1. amorphous InGaZnO4, O atom (bonded to 1 In, 1 Ga and 1 Zn; 2.93 Å from the defect) at an O vacancy holding two H (charge 0; as two H on metals; the missing O was bonded to 2 Ga and 1 Zn; nearest metals Ga at 1.7 Å, Ga at 1.9 Å, Zn at 2.0 Å, Zn at 3.8 Å and In at 3.9 Å): HSE06 on r²SCAN geometries (remark: such values missed their lab check; a learned potential made the glass) ¹⁷O quadrupole coupling constant (C_Q) 5.42 MHz